Relaxed structures from a DFT study of the reaction NH2* + H2O2 → OOH* + NH3 (surface group's replacement) on β-Si3N4(0001) with 6.0 NH2 and 6.0 NH per nm²

They can include metastable forms, forms that only their symmetry keeps from distorting, and reference structures, such as a clean host or a free molecule. Many lattices were held, and may come from another functional. Learned potentials proposed many of the starting structures, and made any amorphous part.

A slab (47 H, 69 N, 2 O and 45 Si atoms), relaxed in r2SCAN+rVV10 with the first 60 atoms held:
163
Lattice="13.1581 0 0 -6.5791 11.3953 0 0 0 25" pbc="T T F"
H 10.907 0.976 6
H 6.859 1.361 6
H 1.971 1.461 6
H 4.328 4.775 6
H 0.28 5.159 6
H 8.55 5.26 6
H -2.251 8.573 6
H 6.859 8.958 6
H 1.971 9.058 6
H 4.546 1.866 6.36
H -0.657 2.727 6.36
H 9.269 3.005 6.359
H -2.033 5.664 6.36
H 5.922 6.525 6.36
H 2.689 6.803 6.359
H 4.546 9.463 6.36
H -0.657 10.323 6.36
H -3.89 10.602 6.359
N 8.772 0 7.197
Si 10.487 0.212 7.197
Si 7.731 1.379 7.197
Si 1.52 2.207 7.197
N -0.203 2.392 7.197
N 4.609 2.426 7.197
N 8.752 2.779 7.197
N 2.193 3.798 7.197
Si 3.908 4.011 7.197
Si 1.152 5.177 7.197
Si 8.099 6.006 7.197
N -1.97 6.225 7.197
N 6.376 6.191 7.197
N 2.173 6.577 7.197
N -4.386 7.597 7.197
Si -2.672 7.809 7.197
Si 7.731 8.975 7.197
Si 1.52 9.804 7.197
N -0.203 9.989 7.197
N 4.609 10.023 7.197
N -4.406 10.375 7.197
N 4.386 0 8.649
N 10.985 1.02 8.649
N 1.97 1.372 8.649
N 6.783 1.406 8.649
Si 5.059 1.591 8.649
Si -1.152 2.42 8.649
Si 9.251 3.586 8.649
N -2.193 3.799 8.649
N 4.406 4.818 8.649
N 0.203 5.205 8.649
N 8.549 5.171 8.649
Si -1.52 5.389 8.649
Si 5.427 6.218 8.649
Si 2.672 7.384 8.649
N 4.386 7.597 8.649
N -2.173 8.617 8.649
N 1.97 8.969 8.649
N 6.782 9.003 8.649
Si 5.059 9.188 8.649
Si -1.152 10.017 8.649
Si -3.908 11.183 8.649
N 8.77 0 10.122
Si 10.489 0.204 10.101
Si 7.738 1.391 10.103
Si 1.505 2.208 10.102
N -0.22 2.39 10.095
N 4.618 2.413 10.095
N 8.759 2.793 10.094
N 2.192 3.798 10.131
Si 3.913 3.997 10.101
Si 1.159 5.189 10.102
Si 8.087 6.006 10.102
N -1.961 6.211 10.094
N 6.361 6.19 10.094
N 2.182 6.59 10.094
N -4.383 7.595 10.13
Si -2.663 7.796 10.102
Si 7.742 8.985 10.099
Si 1.506 9.806 10.097
N -0.22 9.986 10.095
N 4.617 10.012 10.097
N -4.398 10.389 10.094
N 1.958 8.974 11.549
Si 5.081 9.183 11.549
N 4.389 0.001 11.648
N 10.978 1.009 11.553
N 1.952 1.377 11.555
N 6.799 1.418 11.555
Si 5.083 1.589 11.558
Si -1.165 2.405 11.557
Si 9.244 3.598 11.558
N 10.964 3.797 11.648
N 4.407 4.804 11.553
N 0.214 5.219 11.555
N 8.531 5.175 11.556
Si -1.506 5.383 11.556
Si 5.416 6.205 11.553
Si 2.668 7.401 11.554
N 4.389 7.597 11.65
N -2.17 8.599 11.558
N 6.8 9.003 11.554
Si -1.163 10.004 11.556
Si -3.908 11.202 11.554
N -0.159 2.411 12.938
N 4.568 2.461 12.935
N 8.743 2.729 12.941
N -2.02 6.25 12.937
N 6.422 6.216 12.936
N 2.175 6.523 12.938
N -0.158 10.004 12.941
N 4.592 10.073 12.923
N -4.403 10.324 12.935
Si 10.479 0.238 13.027
Si 7.719 1.362 13.031
Si 1.537 2.208 13.02
Si 3.896 4.026 13.015
Si 1.141 5.161 13.018
Si 8.117 6.002 13.02
Si -2.682 7.823 13.023
Si 7.733 8.961 13.011
Si 1.536 9.821 13.002
N 8.778 -0.001 13.152
N 2.191 3.8 13.18
N 8.769 7.593 13.186
H 4.174 1.827 13.631
H 9.493 2.691 13.633
H -0.504 3.08 13.628
H -2.439 5.615 13.618
H 2.939 6.455 13.612
H 6.055 6.859 13.635
H -3.643 10.272 13.616
H -0.487 10.705 13.611
H 4.623 9.501 13.756
N 10.897 1.103 14.449
N 6.733 1.262 14.426
N 2.108 1.381 14.423
N 4.33 4.94 14.422
N 0.139 5.095 14.422
N 8.672 5.173 14.428
N -2.246 8.729 14.427
N 6.744 8.946 14.446
H 1.554 8.023 14.469
N 1.881 8.986 14.502
H 1.819 0.423 14.561
H 11.862 1.339 14.626
H 6.067 1.989 14.634
H 8.365 4.221 14.574
H 5.319 5.094 14.574
H -0.539 5.834 14.551
H -1.272 8.968 14.557
H 6.336 9.839 14.697
H 2.863 8.946 14.756
H 7.243 8.575 15.247
H 7.117 0.811 15.251
H 10.389 0.836 15.285
H 2.073 1.912 15.283
H 3.88 4.617 15.269
H 0.626 4.882 15.283
H 8.642 5.71 15.285
H -2.67 8.421 15.291
H 1.362 9.981 15.765
O 1.178 10.667 16.493
O 2.546 11.098 16.76
H 2.623 10.84 17.687

A slab (47 H, 69 N, 2 O and 45 Si atoms), relaxed in r2SCAN+rVV10 with the first 60 atoms held:
163
Lattice="13.1581 0 0 -6.5791 11.3953 0 0 0 25" pbc="T T F"
H 10.907 0.976 6
H 6.859 1.361 6
H 1.971 1.461 6
H 4.328 4.775 6
H 0.28 5.159 6
H 8.55 5.26 6
H -2.251 8.573 6
H 6.859 8.958 6
H 1.971 9.058 6
H 4.546 1.866 6.36
H -0.657 2.727 6.36
H 9.269 3.005 6.359
H -2.033 5.664 6.36
H 5.922 6.525 6.36
H 2.689 6.803 6.359
H 4.546 9.463 6.36
H -0.657 10.323 6.36
H -3.89 10.602 6.359
N 8.772 0 7.197
Si 10.487 0.212 7.197
Si 7.731 1.379 7.197
Si 1.52 2.207 7.197
N -0.203 2.392 7.197
N 4.609 2.426 7.197
N 8.752 2.779 7.197
N 2.193 3.798 7.197
Si 3.908 4.011 7.197
Si 1.152 5.177 7.197
Si 8.099 6.006 7.197
N -1.97 6.225 7.197
N 6.376 6.191 7.197
N 2.173 6.577 7.197
N -4.386 7.597 7.197
Si -2.672 7.809 7.197
Si 7.731 8.975 7.197
Si 1.52 9.804 7.197
N -0.203 9.989 7.197
N 4.609 10.023 7.197
N -4.406 10.375 7.197
N 4.386 0 8.649
N 10.985 1.02 8.649
N 1.97 1.372 8.649
N 6.783 1.406 8.649
Si 5.059 1.591 8.649
Si -1.152 2.42 8.649
Si 9.251 3.586 8.649
N -2.193 3.799 8.649
N 4.406 4.818 8.649
N 0.203 5.205 8.649
N 8.549 5.171 8.649
Si -1.52 5.389 8.649
Si 5.427 6.218 8.649
Si 2.672 7.384 8.649
N 4.386 7.597 8.649
N -2.173 8.617 8.649
N 1.97 8.969 8.649
N 6.782 9.003 8.649
Si 5.059 9.188 8.649
Si -1.152 10.017 8.649
Si -3.908 11.183 8.649
N 8.77 0.001 10.12
Si 10.489 0.207 10.102
Si 7.735 1.394 10.109
Si 1.504 2.206 10.102
N -0.221 2.392 10.096
N 4.621 2.411 10.098
N 8.76 2.794 10.092
N 2.192 3.797 10.131
Si 3.914 3.993 10.099
Si 1.157 5.185 10.101
Si 8.09 6.009 10.099
N -1.961 6.216 10.094
N 6.364 6.187 10.092
N 2.182 6.586 10.092
N -4.387 7.599 10.125
Si -2.666 7.801 10.108
Si 7.739 8.988 10.101
Si 1.505 9.811 10.083
N -0.22 9.982 10.102
N 4.613 10.011 10.099
N -4.403 10.393 10.096
Si 5.422 6.197 11.548
Si 2.683 7.393 11.54
N 1.993 8.978 11.527
N 4.387 0 11.65
N 10.973 1.015 11.553
N 1.949 1.38 11.558
N 6.804 1.414 11.565
Si 5.09 1.584 11.563
Si -1.167 2.411 11.558
Si 9.248 3.603 11.552
N -2.19 3.806 11.646
N 4.401 4.804 11.552
N 0.217 5.231 11.556
N 8.536 5.179 11.55
Si -1.507 5.394 11.557
N 4.396 7.588 11.642
N -2.185 8.603 11.565
N 6.796 9.006 11.56
Si 5.077 9.182 11.552
Si -1.17 10 11.568
Si -3.91 11.205 11.556
N -0.16 2.418 12.94
N 4.563 2.457 12.932
N 8.746 2.74 12.926
N 6.425 6.206 12.933
N -2.009 6.261 12.941
Si 1.533 9.862 12.923
N -0.144 9.955 12.927
N 4.565 10.057 12.93
N -4.412 10.336 12.942
Si 10.481 0.238 13.028
Si 1.537 2.215 13.022
Si 3.896 4.018 13.011
Si 1.139 5.168 13.019
Si 8.124 6 13.018
N 2.185 6.54 12.95
Si -2.674 7.834 13.049
Si 7.742 8.96 13.01
Si 7.711 1.387 13.069
N 8.776 0.007 13.153
N 2.189 3.811 13.179
N 8.767 7.59 13.17
H 4.204 1.827 13.649
H -0.505 3.091 13.625
H -2.411 5.624 13.629
H 2.99 6.392 13.568
H 6.034 6.815 13.646
H -3.638 10.267 13.608
H 9.458 2.761 13.653
H 4.929 9.627 13.774
H -0.49 10.302 13.833
H 1.701 7.928 14.248
N 2.109 1.398 14.426
N 4.332 4.937 14.418
N 0.145 5.117 14.426
N 8.667 5.175 14.431
N 1.966 8.911 14.418
N 10.918 1.065 14.458
N 6.876 1.457 14.538
N -2.321 8.705 14.474
N 6.759 8.979 14.461
H 1.871 0.427 14.563
H 6.158 2.163 14.616
H 8.328 4.241 14.618
H 5.325 5.065 14.57
H -0.535 5.855 14.558
H 2.977 8.919 14.553
H 11.861 1.361 14.651
H 6.567 9.904 14.831
H -1.447 9.071 14.869
H 6.6 0.596 15.044
H 7.158 8.419 15.205
H -3.005 8.596 15.21
H 10.327 0.974 15.271
H 2.101 1.923 15.289
H 3.89 4.593 15.262
H 0.631 4.896 15.285
H 8.723 5.731 15.273
H 1.502 9.328 15.291
O -0.459 10.37 15.714
O 0.824 10.168 16.437
H 0.505 9.743 17.241

A slab (47 H, 69 N, 2 O and 45 Si atoms), relaxed in r2SCAN+rVV10 with the first 60 atoms held:
163
Lattice="13.1581 0 0 -6.5791 11.3953 0 0 0 25" pbc="T T F"
H 10.907 0.976 6
H 6.859 1.361 6
H 1.971 1.461 6
H 4.328 4.775 6
H 0.28 5.159 6
H 8.55 5.26 6
H -2.251 8.573 6
H 6.859 8.958 6
H 1.971 9.058 6
H 4.546 1.866 6.36
H -0.657 2.727 6.36
H 9.269 3.005 6.359
H -2.033 5.664 6.36
H 5.922 6.525 6.36
H 2.689 6.803 6.359
H 4.546 9.463 6.36
H -0.657 10.323 6.36
H -3.89 10.602 6.359
N 8.772 0 7.197
Si 10.487 0.212 7.197
Si 7.731 1.379 7.197
Si 1.52 2.207 7.197
N -0.203 2.392 7.197
N 4.609 2.426 7.197
N 8.752 2.779 7.197
N 2.193 3.798 7.197
Si 3.908 4.011 7.197
Si 1.152 5.177 7.197
Si 8.099 6.006 7.197
N -1.97 6.225 7.197
N 6.376 6.191 7.197
N 2.173 6.577 7.197
N -4.386 7.597 7.197
Si -2.672 7.809 7.197
Si 7.731 8.975 7.197
Si 1.52 9.804 7.197
N -0.203 9.989 7.197
N 4.609 10.023 7.197
N -4.406 10.375 7.197
N 4.386 0 8.649
N 10.985 1.02 8.649
N 1.97 1.372 8.649
N 6.783 1.406 8.649
Si 5.059 1.591 8.649
Si -1.152 2.42 8.649
Si 9.251 3.586 8.649
N -2.193 3.799 8.649
N 4.406 4.818 8.649
N 0.203 5.205 8.649
N 8.549 5.171 8.649
Si -1.52 5.389 8.649
Si 5.427 6.218 8.649
Si 2.672 7.384 8.649
N 4.386 7.597 8.649
N -2.173 8.617 8.649
N 1.97 8.969 8.649
N 6.782 9.003 8.649
Si 5.059 9.188 8.649
Si -1.152 10.017 8.649
Si -3.908 11.183 8.649
Si 10.482 0.209 10.099
Si 7.74 1.382 10.105
Si 1.507 2.209 10.1
N -0.216 2.396 10.092
N 4.621 2.409 10.098
N 8.756 2.791 10.088
N 2.197 3.799 10.134
Si 3.919 3.994 10.1
Si 1.162 5.191 10.099
Si 8.082 6.003 10.099
N -1.96 6.212 10.092
N 6.356 6.193 10.098
N 2.179 6.598 10.096
N 8.772 7.589 10.119
Si -2.668 7.791 10.095
Si 7.745 8.978 10.095
Si 1.51 9.792 10.142
N -0.217 9.976 10.086
N 4.619 10.015 10.099
N -4.4 10.385 10.092
N 2.191 11.387 10.125
N 10.956 1.04 11.535
Si -1.169 2.414 11.547
Si 9.248 3.595 11.547
N 0.213 5.213 11.549
N -2.186 8.592 11.549
Si 5.097 9.197 11.547
Si -1.165 9.983 11.53
Si -3.905 11.196 11.547
N 1.952 1.369 11.552
N 6.808 1.411 11.562
Si 5.094 1.573 11.556
N -2.193 3.806 11.642
N 4.413 4.799 11.556
N 8.53 5.173 11.551
Si -1.505 5.386 11.55
Si 5.409 6.212 11.555
Si 2.644 7.422 11.556
N 1.933 8.989 11.631
N 6.813 8.98 11.555
N -2.187 11.384 11.64
N 4.38 7.61 11.676
N -0.162 2.409 12.931
N 4.557 2.433 12.934
N 8.753 2.731 12.924
N -2.004 6.248 12.939
N 6.425 6.218 12.935
N 2.197 6.475 12.923
N -0.176 9.975 12.906
N 4.696 10.137 12.91
N -4.398 10.323 12.937
Si 10.493 0.257 13.015
Si 7.74 1.361 13.045
Si 1.53 2.195 13.013
Si 3.896 4.001 13.005
Si 1.137 5.136 13.006
Si 8.121 5.992 13.016
Si -2.668 7.818 13.021
Si 7.755 8.949 13.005
N 2.192 3.781 13.181
N -4.377 7.579 13.181
Si 1.505 9.833 13.216
N 2.226 11.394 13.171
H 3.008 6.306 13.524
H 4.115 1.802 13.604
H 9.481 2.732 13.636
H -0.51 3.072 13.624
H -2.421 5.61 13.619
H -3.628 10.263 13.606
H -0.631 10.524 13.629
H 6.035 6.816 13.657
H 3.555 8.545 13.775
H 5.1 9.757 13.758
N 2.671 8.746 14.239
N 10.921 1.103 14.447
N 2.101 1.369 14.422
N 4.343 4.914 14.415
N 0.142 5.079 14.418
N 8.662 5.161 14.427
H 2.184 7.866 14.411
N -2.254 8.718 14.436
H 1.833 0.403 14.544
N 6.856 1.423 14.501
H 6.01 1.97 14.539
H 5.339 5.039 14.549
H -0.523 5.83 14.548
N 6.79 8.972 14.472
H 8.332 4.218 14.59
H 11.874 1.351 14.659
H -1.284 8.902 14.664
H 6.662 9.893 14.878
O 0.753 9.976 15.019
H 6.823 0.578 15.057
H 2.814 9.256 15.119
H 7.173 8.367 15.189
H 10.345 0.926 15.258
H 2.027 1.895 15.283
H 3.92 4.55 15.261
H 0.645 4.877 15.272
H 8.676 5.706 15.279
H -2.772 8.442 15.26
O 1.743 10.375 16.052
H 1.317 9.994 16.83

A slab (47 H, 69 N, 2 O and 45 Si atoms), relaxed in r2SCAN+rVV10 with the first 60 atoms held:
163
Lattice="13.1581 0 0 -6.5791 11.3953 0 0 0 25" pbc="T T F"
H 10.907 0.976 6
H 6.859 1.361 6
H 1.971 1.461 6
H 4.328 4.775 6
H 0.28 5.159 6
H 8.55 5.26 6
H -2.251 8.573 6
H 6.859 8.958 6
H 1.971 9.058 6
H 4.546 1.866 6.36
H -0.657 2.727 6.36
H 9.269 3.005 6.359
H -2.033 5.664 6.36
H 5.922 6.525 6.36
H 2.689 6.803 6.359
H 4.546 9.463 6.36
H -0.657 10.323 6.36
H -3.89 10.602 6.359
N 8.772 0 7.197
Si 10.487 0.212 7.197
Si 7.731 1.379 7.197
Si 1.52 2.207 7.197
N -0.203 2.392 7.197
N 4.609 2.426 7.197
N 8.752 2.779 7.197
N 2.193 3.798 7.197
Si 3.908 4.011 7.197
Si 1.152 5.177 7.197
Si 8.099 6.006 7.197
N -1.97 6.225 7.197
N 6.376 6.191 7.197
N 2.173 6.577 7.197
N -4.386 7.597 7.197
Si -2.672 7.809 7.197
Si 7.731 8.975 7.197
Si 1.52 9.804 7.197
N -0.203 9.989 7.197
N 4.609 10.023 7.197
N -4.406 10.375 7.197
N 4.386 0 8.649
N 10.985 1.02 8.649
N 1.97 1.372 8.649
N 6.783 1.406 8.649
Si 5.059 1.591 8.649
Si -1.152 2.42 8.649
Si 9.251 3.586 8.649
N -2.193 3.799 8.649
N 4.406 4.818 8.649
N 0.203 5.205 8.649
N 8.549 5.171 8.649
Si -1.52 5.389 8.649
Si 5.427 6.218 8.649
Si 2.672 7.384 8.649
N 4.386 7.597 8.649
N -2.173 8.617 8.649
N 1.97 8.969 8.649
N 6.782 9.003 8.649
Si 5.059 9.188 8.649
Si -1.152 10.017 8.649
Si -3.908 11.183 8.649
N 8.772 0.003 10.126
Si 10.494 0.203 10.103
Si 7.737 1.394 10.102
Si 1.505 2.208 10.102
N -0.22 2.39 10.094
N 4.618 2.413 10.094
N 8.759 2.794 10.096
N 2.192 3.798 10.131
Si 3.913 3.998 10.102
Si 1.157 5.186 10.102
Si 8.085 6.006 10.102
N -1.962 6.212 10.094
N 6.361 6.19 10.094
N 2.179 6.588 10.091
N -4.385 7.597 10.133
Si -2.664 7.797 10.102
Si 7.739 8.987 10.102
Si 1.508 9.81 10.091
N -0.218 9.988 10.097
N 4.616 10.011 10.095
N -4.398 10.39 10.095
Si 2.67 7.392 11.55
N 1.965 8.975 11.542
N 10.988 1.003 11.558
N 1.952 1.378 11.556
N 6.795 1.421 11.555
Si 5.075 1.592 11.559
Si -1.163 2.409 11.556
Si 9.246 3.601 11.56
N -2.194 3.799 11.647
N 4.41 4.802 11.554
N 0.214 5.213 11.554
N 8.529 5.174 11.557
Si -1.504 5.385 11.556
Si 5.414 6.204 11.554
N 4.387 7.595 11.643
N -2.167 8.599 11.558
N 6.793 9.014 11.555
Si 5.073 9.181 11.553
Si -1.165 10.005 11.558
Si -3.912 11.201 11.556
N 4.388 0.002 11.652
N -0.157 2.43 12.935
N 4.561 2.461 12.936
N 8.754 2.727 12.944
N 6.419 6.217 12.936
N -2.022 6.25 12.937
N 2.162 6.529 12.921
N 4.555 10.048 12.929
N -4.407 10.323 12.935
Si 10.478 0.23 13.026
Si 7.722 1.368 13.021
Si 1.538 2.215 13.018
Si 3.894 4.035 13.023
Si 1.144 5.17 13.019
Si 8.112 6.006 13.02
Si -2.688 7.822 13.018
Si 7.721 8.963 13.017
Si 1.531 9.83 12.965
N -0.159 10.014 12.951
N 8.769 0 13.159
N 2.191 3.804 13.184
N 8.766 7.597 13.184
H 4.153 1.828 13.625
H 9.505 2.672 13.635
H -0.49 3.119 13.612
H -2.442 5.615 13.618
H 6.066 6.877 13.629
H -3.653 10.278 13.621
H -0.463 10.747 13.599
H 2.819 6.61 13.692
H 4.301 9.435 13.697
O 2.034 8.897 14.299
N 10.925 1.107 14.44
N 6.721 1.264 14.419
N 2.097 1.377 14.424
N 4.346 4.924 14.436
N 0.141 5.098 14.425
N 8.673 5.178 14.428
N -2.25 8.737 14.416
N 6.732 8.915 14.442
H 1.772 0.428 14.549
H 11.906 1.361 14.472
H -1.287 9.031 14.502
H 6.065 2.008 14.608
H 8.375 4.221 14.563
H 5.334 5.091 14.574
H -0.526 5.847 14.552
H 6.158 9.727 14.637
H 10.692 0.579 15.278
H 7.19 0.935 15.253
H 2.009 1.909 15.28
H 3.907 4.595 15.286
H 0.637 4.891 15.282
H 8.615 5.712 15.284
H -2.647 8.428 15.292
H 7.27 8.673 15.266
O 1.4 9.576 15.446
H 0.777 8.878 15.697
H 4.696 8.872 16.124
H 3.277 9.641 16.319
N 4.279 9.73 16.474
H 4.428 9.737 17.478

A slab (47 H, 69 N, 2 O and 45 Si atoms), relaxed in r2SCAN+rVV10 with the first 60 atoms held:
163
Lattice="13.1581 0 0 -6.5791 11.3953 0 0 0 25" pbc="T T F"
H 10.907 0.976 6
H 6.859 1.361 6
H 1.971 1.461 6
H 4.328 4.775 6
H 0.28 5.159 6
H 8.55 5.26 6
H -2.251 8.573 6
H 6.859 8.958 6
H 1.971 9.058 6
H 4.546 1.866 6.36
H -0.657 2.727 6.36
H 9.269 3.005 6.359
H -2.033 5.664 6.36
H 5.922 6.525 6.36
H 2.689 6.803 6.359
H 4.546 9.463 6.36
H -0.657 10.323 6.36
H -3.89 10.602 6.359
N 8.772 0 7.197
Si 10.487 0.212 7.197
Si 7.731 1.379 7.197
Si 1.52 2.207 7.197
N -0.203 2.392 7.197
N 4.609 2.426 7.197
N 8.752 2.779 7.197
N 2.193 3.798 7.197
Si 3.908 4.011 7.197
Si 1.152 5.177 7.197
Si 8.099 6.006 7.197
N -1.97 6.225 7.197
N 6.376 6.191 7.197
N 2.173 6.577 7.197
N -4.386 7.597 7.197
Si -2.672 7.809 7.197
Si 7.731 8.975 7.197
Si 1.52 9.804 7.197
N -0.203 9.989 7.197
N 4.609 10.023 7.197
N -4.406 10.375 7.197
N 4.386 0 8.649
N 10.985 1.02 8.649
N 1.97 1.372 8.649
N 6.783 1.406 8.649
Si 5.059 1.591 8.649
Si -1.152 2.42 8.649
Si 9.251 3.586 8.649
N -2.193 3.799 8.649
N 4.406 4.818 8.649
N 0.203 5.205 8.649
N 8.549 5.171 8.649
Si -1.52 5.389 8.649
Si 5.427 6.218 8.649
Si 2.672 7.384 8.649
N 4.386 7.597 8.649
N -2.173 8.617 8.649
N 1.97 8.969 8.649
N 6.782 9.003 8.649
Si 5.059 9.188 8.649
Si -1.152 10.017 8.649
Si -3.908 11.183 8.649
N 8.772 0.003 10.126
Si 10.493 0.203 10.103
Si 7.737 1.394 10.102
Si 1.506 2.208 10.102
N -0.219 2.39 10.094
N 4.617 2.413 10.094
N 8.759 2.794 10.096
N 2.193 3.798 10.131
Si 3.913 3.998 10.102
Si 1.157 5.186 10.102
Si 8.086 6.006 10.102
N -1.962 6.212 10.095
N 6.361 6.19 10.094
N 2.18 6.588 10.091
N -4.385 7.597 10.133
Si -2.664 7.797 10.102
Si 7.739 8.987 10.102
Si 1.508 9.811 10.091
N -0.218 9.988 10.097
N 4.617 10.011 10.095
N -4.398 10.39 10.096
Si 2.671 7.393 11.55
N 1.966 8.975 11.541
N 10.988 1.003 11.557
N 1.953 1.378 11.556
N 6.794 1.42 11.555
Si 5.075 1.592 11.559
Si -1.163 2.408 11.556
Si 9.246 3.601 11.559
N -2.194 3.798 11.648
N 4.41 4.803 11.554
N 0.214 5.213 11.554
N 8.532 5.174 11.556
Si -1.504 5.384 11.556
Si 5.415 6.205 11.554
N 4.387 7.596 11.644
N -2.166 8.599 11.558
N 6.794 9.014 11.555
Si 5.074 9.182 11.555
Si -1.165 10.005 11.558
Si -3.912 11.201 11.558
N 4.388 0.001 11.653
N -0.156 2.428 12.936
N 4.561 2.461 12.936
N 8.751 2.727 12.944
N 6.421 6.215 12.935
N -2.021 6.25 12.937
N 2.162 6.53 12.92
N -0.158 10.014 12.95
N 4.557 10.049 12.931
N -4.409 10.324 12.936
Si 10.478 0.23 13.026
Si 7.721 1.368 13.021
Si 1.539 2.215 13.018
Si 3.895 4.036 13.022
Si 1.144 5.169 13.019
Si 8.114 6.006 13.018
Si -2.688 7.822 13.018
Si 7.72 8.962 13.019
Si 1.532 9.83 12.965
N 8.769 0 13.16
N 2.191 3.805 13.184
N 8.767 7.596 13.182
H 4.151 1.829 13.625
H 9.503 2.674 13.634
H -0.492 3.115 13.613
H -2.442 5.614 13.617
H 6.072 6.88 13.624
H -3.657 10.281 13.625
H -0.463 10.744 13.6
H 2.817 6.613 13.693
H 4.302 9.439 13.701
O 2.033 8.895 14.297
N 10.917 1.114 14.439
N 6.719 1.262 14.419
N 2.099 1.379 14.424
N 4.347 4.925 14.434
N 0.142 5.099 14.425
N 8.674 5.178 14.427
N -2.247 8.734 14.418
N 6.735 8.897 14.442
H 11.901 1.352 14.493
H -1.282 9.023 14.501
H 1.771 0.431 14.553
H 6.06 2.002 14.608
H 8.373 4.222 14.563
H 5.335 5.093 14.571
H -0.526 5.847 14.554
H 6.143 9.688 14.664
H 10.646 0.616 15.283
H 7.183 0.926 15.252
H 2.016 1.913 15.279
H 3.909 4.594 15.285
H 0.637 4.885 15.281
H 8.612 5.713 15.283
H -2.635 8.413 15.294
H 7.265 8.625 15.261
O 1.404 9.573 15.447
H 0.788 8.871 15.703
H 4.663 8.686 16.086
H 3.295 9.526 16.334
N 4.303 9.556 16.47
H 4.47 9.52 17.471

A slab (47 H, 69 N, 2 O and 45 Si atoms), relaxed in r2SCAN+rVV10 with the first 60 atoms held:
163
Lattice="13.1581 0 0 -6.5791 11.3953 0 0 0 25" pbc="T T F"
H 10.907 0.976 6
H 6.859 1.361 6
H 1.971 1.461 6
H 4.328 4.775 6
H 0.28 5.159 6
H 8.55 5.26 6
H -2.251 8.573 6
H 6.859 8.958 6
H 1.971 9.058 6
H 4.546 1.866 6.36
H -0.657 2.727 6.36
H 9.269 3.005 6.359
H -2.033 5.664 6.36
H 5.922 6.525 6.36
H 2.689 6.803 6.359
H 4.546 9.463 6.36
H -0.657 10.323 6.36
H -3.89 10.602 6.359
N 8.772 0 7.197
Si 10.487 0.212 7.197
Si 7.731 1.379 7.197
Si 1.52 2.207 7.197
N -0.203 2.392 7.197
N 4.609 2.426 7.197
N 8.752 2.779 7.197
N 2.193 3.798 7.197
Si 3.908 4.011 7.197
Si 1.152 5.177 7.197
Si 8.099 6.006 7.197
N -1.97 6.225 7.197
N 6.376 6.191 7.197
N 2.173 6.577 7.197
N -4.386 7.597 7.197
Si -2.672 7.809 7.197
Si 7.731 8.975 7.197
Si 1.52 9.804 7.197
N -0.203 9.989 7.197
N 4.609 10.023 7.197
N -4.406 10.375 7.197
N 4.386 0 8.649
N 10.985 1.02 8.649
N 1.97 1.372 8.649
N 6.783 1.406 8.649
Si 5.059 1.591 8.649
Si -1.152 2.42 8.649
Si 9.251 3.586 8.649
N -2.193 3.799 8.649
N 4.406 4.818 8.649
N 0.203 5.205 8.649
N 8.549 5.171 8.649
Si -1.52 5.389 8.649
Si 5.427 6.218 8.649
Si 2.672 7.384 8.649
N 4.386 7.597 8.649
N -2.173 8.617 8.649
N 1.97 8.969 8.649
N 6.782 9.003 8.649
Si 5.059 9.188 8.649
Si -1.152 10.017 8.649
Si -3.908 11.183 8.649
N 8.772 -0.001 10.122
Si 10.491 0.203 10.101
Si 7.738 1.389 10.101
Si 1.504 2.208 10.102
N -0.221 2.39 10.096
N 4.618 2.412 10.095
N 8.759 2.793 10.094
N 2.192 3.798 10.13
Si 3.913 3.997 10.101
Si 1.159 5.189 10.102
Si 8.085 6.006 10.101
N -1.961 6.212 10.094
N 6.36 6.189 10.094
N 2.182 6.591 10.095
N 8.771 7.596 10.126
Si -2.667 7.796 10.1
Si 7.74 8.986 10.099
Si 1.508 9.805 10.099
N -0.218 9.986 10.097
N 4.618 10.012 10.094
N -4.399 10.39 10.095
Si 5.079 9.183 11.548
Si -1.171 10.001 11.55
N 10.982 1.004 11.557
N 1.95 1.378 11.556
N 6.797 1.412 11.554
Si 5.08 1.586 11.557
Si -1.165 2.405 11.56
Si 9.246 3.604 11.554
N -2.192 3.798 11.647
N 4.408 4.802 11.554
N 0.216 5.221 11.556
N 8.534 5.178 11.555
Si -1.504 5.385 11.555
Si 5.417 6.204 11.555
Si 2.668 7.401 11.556
N -2.182 8.601 11.554
N 1.959 8.976 11.553
N 6.798 9.01 11.553
Si -3.914 11.202 11.555
N 4.385 -0.001 11.65
N 4.388 7.597 11.652
N -0.163 2.407 12.944
N 4.559 2.452 12.934
N 8.745 2.735 12.934
N 6.424 6.215 12.936
N -2.013 6.253 12.936
N 2.18 6.523 12.944
N -0.158 9.977 12.926
N 4.579 10.066 12.924
N -4.41 10.326 12.937
Si 10.47 0.234 13.025
Si 7.729 1.369 13.025
Si 1.534 2.208 13.022
Si 3.894 4.022 13.015
Si 1.141 5.162 13.021
Si 8.119 6.004 13.022
Si -2.684 7.821 13.02
Si 7.724 8.961 13.015
Si 1.536 9.813 13.014
N 2.187 11.392 13.15
N 2.189 3.799 13.179
N 8.769 7.598 13.183
H 4.15 1.824 13.627
H 9.485 2.706 13.636
H -0.508 3.076 13.634
H -2.426 5.62 13.623
H 2.959 6.432 13.601
H 6.071 6.877 13.627
H -3.66 10.301 13.628
H 4.404 9.434 13.695
H -0.619 10.38 13.733
N 2.109 1.382 14.426
N 4.334 4.929 14.42
N 0.141 5.089 14.425
N 8.682 5.181 14.429
N -2.24 8.706 14.442
N 6.729 8.913 14.436
N 10.876 1.099 14.453
N 6.862 1.492 14.513
H 6.207 2.267 14.531
H 1.801 7.994 14.48
N 1.894 9.005 14.509
H 1.786 0.437 14.58
H 11.841 1.319 14.648
H 8.375 4.232 14.592
H 5.318 5.122 14.556
H -0.53 5.832 14.566
H 6.201 9.75 14.647
H -1.262 8.742 14.697
H 6.394 0.669 14.885
H 2.739 9.266 15
H 10.361 0.825 15.282
H 2.078 1.926 15.279
H 3.905 4.604 15.277
H 0.631 4.868 15.282
H 8.67 5.726 15.281
H -2.794 8.469 15.256
H 7.226 8.599 15.261
H 0.938 9.917 15.72
H 7.951 0.825 15.935
O 0.508 10.589 16.317
O 8.218 0.089 16.535
